Simulation summary

Compound & Space group & Method & Remark & Result \\
\hline
P-3m1 BaMg2Sb2(0001) on R-3m Sb2Te3(0001) & - & r2SCAN+rVV10 with HSE06 band edges & - & valence offset (film less substrate) 0.326 eV; conduction offset (film less substrate) 1.28 eV \\
interface of calcium hafnate with potassium tantalate (substrate: KTaO$_3$(001)) & - & a dielectric-dependent hybrid + SOC & - & hole barrier from the first layer into the second -0.260 eV; theoretical first layer's gap 6.70 eV; theoretical second layer's gap 3.77 eV \\
amorphous Si$_{0.6}$La$_{0.4}$O$_{1.8}$ on top of gallium nitride & - & r2SCAN with hybrid band edges & a learned potential made the glass; this method failed a lab check: barrier for electrons & electron barrier 3.13 eV \\
scandium aluminate (100) on top of zinc selenide (110) & - & r2SCAN+rVV10 with HSE06 band edges & - & valence offset (film less substrate) -2.80 eV; conduction offset (film less substrate) 1.39 eV \\
perovskite calcium hafnate & - & DFT-r2SCAN & - & electronic permittivity by r2SCAN 4.09 \\
Zn0.125Cd0.875Te/Zn0.25Cd0.4375Mg0.3125Te on Zn0.25Cd0.75Te(001) & - & HSE06 + SOC & - & electron barrier from the first layer into the second 0.314 eV; hole barrier from the first layer into the second 0.223 eV; theoretical first layer's gap 1.30 eV; theoretical second layer's gap 1.84 eV \\
Fm-3m Co2MnSn(100) on F-43m AlAs(100), fit 2 & - & r2SCAN+rVV10 & - & shortest distance across 2.33 Å; interface dipole 0.524 eV \\
Cr$_3$FeAs$_4$(111) & P2/m, #10 & DFT-r2SCAN & - & surface energy 1.19 J/m² \\
film of silicon(100) on Bi$_2$OS$_2$(001) & - & r2SCAN+rVV10 & - & work of separation 1.92 J/m²; shortest distance across 2.21 Å; interface dipole 1.06 eV \\
amorphous Hf$_{0.8}$Ho$_{0.2}$O$_{1.9}$ on top of gallium nitride & - & DFT-r2SCAN & a learned potential made the glass & insulator density 9.11 g/cm³; insulator's optical permittivity 4.13 \\
thulium on a beryllium telluride (110) substrate & - & DFT-r2SCAN & - & interface energy -2.35 J/m² \\
MgPSe$_3$/ZnPS$_3$ van der Waals heterostructure & - & r2SCAN+rVV10 with HSE06 band edges & - & electron barrier from the lower sheet into the upper -0.206 eV \\
film of aluminum(100) on Nb$_3$Te$_4$(10-10) & - & r2SCAN+rVV10 & - & work of separation 1.40 J/m²; shortest distance across 2.69 Å \\
CaZn$_2$P$_2$(0001) on top of lithium hexafluorozirconate (10-10) & - & r2SCAN+rVV10 with HSE06 band edges & - & valence offset (film less substrate) 6.49 eV; conduction offset (film less substrate) -0.995 eV \\
tetragonal barium titanate (100) on top of BaCu$_2$Se$_2$(001), fit 2 & - & r2SCAN+rVV10 with HSE06 band edges & - & valence offset (film less substrate) -3.16 eV; conduction offset (film less substrate) -1.57 eV \\
film of lithium(110) on dizirconium silicide (211), fit 3 & - & r2SCAN+rVV10 & - & work of separation 1.75 J/m²; shortest distance across 2.52 Å; contact potential -0.885 eV \\
film of platinum silicide (011) on bismuth oxyselenide (112) & - & r2SCAN+rVV10 & - & shortest distance across 1.66 Å; interface dipole 1.43 eV \\
film of triclinic HZO(001) [baddeleyite (001)] on CuBS$_2$(101) & - & r2SCAN+rVV10 & - & work of separation 1.19 J/m²; shortest distance across 1.31 Å; interface dipole -0.462 eV \\
Im-3m Li(100) on Pna21 CdP2(100) & - & r2SCAN+rVV10 & this method failed a lab check: work of separation & work of separation 1.37 J/m² \\
Ca$_3$AlSi$_3$ & Imm2, #44 & DFT-r2SCAN & - & energy of formation -0.52 eV per atom \\
I4/mmm Ba2SnO4(001) on I-42d AgInTe2(001) & - & r2SCAN+rVV10 with HSE06 band edges & - & valence offset (film less substrate) -1.33 eV; conduction offset (film less substrate) 2.30 eV \\
I41/amd Sn(110) on Fm-3m TaN(100) & - & r2SCAN+rVV10 & - & work of separation 1.40 J/m²; shortest distance across 2.92 Å; contact potential 1.42 eV \\
ScAs on Ga2AsP(001) & - & DFT-r2SCAN & - & interface energy 0.913 J/m² \\
PbHfO3/PbHf0.75Sn0.25O3 on PbHfO3(001) & - & a dielectric-dependent hybrid + SOC & this method failed a lab check: barrier for electrons & electron barrier from the first layer into the second -0.0827 eV \\
amorphous Al$_{0.9}$Ho$_{0.1}$O$_{1.29}$N$_{0.14}$ on top of gallium nitride & - & r2SCAN with hybrid band edges & a learned potential made the glass; this method failed a lab check: barrier for electrons; 4f levels left out & electron barrier 2.44 eV \\
film of tantalum carbide (100) on hexagonal molybdenum ditelluride (0001) & - & r2SCAN+rVV10 & this method failed a lab check: work of separation & work of separation 0.816 J/m² \\
film of PrHg(110) on barium fluoride (111) & - & r2SCAN+rVV10 & this method failed a lab check: work of separation & work of separation 0.769 J/m² \\
film of ruthenium diarsenide (101) on barium oxide (100) & - & r2SCAN+rVV10 & - & work of separation 0.888 J/m²; shortest distance across 1.89 Å; interface dipole 3.14 eV \\
ruthenium diantimonide (010) on top of tungsten diselenide (0001) & - & r2SCAN+rVV10 with HSE06 band edges & - & valence offset (film less substrate) -0.215 eV; conduction offset (film less substrate) -1.11 eV \\
ruthenium(10-11)/tristrontium silicate (110) contact & - & r2SCAN+rVV10 with HSE06 band edges & this method failed a lab check: a barrier's change between two metals on one substrate & electron barrier 3.24 eV; hole barrier 2.37 eV \\
arsenic telluride (100) on top of Ba$_2$ZrO$_4$(001) & - & r2SCAN+rVV10 with HSE06 band edges & - & valence offset (film less substrate) 1.55 eV; conduction offset (film less substrate) -2.40 eV \\
film of IrGe(001) on KAgO(110), fit 2 & - & r2SCAN+rVV10 & - & shortest distance across 1.79 Å; interface dipole 2.91 eV \\